Simulation summary

At the DFT-r2SCAN level, a P–Be defect pair (P(Si)–Be(Si)) in 4H-silicon carbide (space group P63mc, #186) (4H polytype, charge 0, C1 symmetry, local vibrational mode: the 3rd highest of 3, mainly a stretch of C-Be, in a phonon gap) (remark: its lab check passed, but had no case like this) shows a harmonic frequency of 673 cm-1 and a harmonic frequency with ¹³C replacing one ¹²C atom 1.78 Å from the defect's P of 660 cm-1.

According to DFT-r2SCAN, a N–F defect pair (N(O)–F(O)) in hexagonal lanthanum oxide (space group P-3m1, #164) (charge -2, at a 6-fold site of O and a 4-fold site of O, C1 symmetry, atom: the defect's N, with 4 La as neighbours) has an Einstein frequency along the stiffest axis (all other atoms fixed) of 529 cm-1, an Einstein-oscillator wavenumber ν̃_E for one atom vibrating along its second-stiffest axis in an otherwise rigid lattice of 420 cm-1 and a single-atom vibrational frequency in the softest direction with all other atoms frozen of 359 cm-1.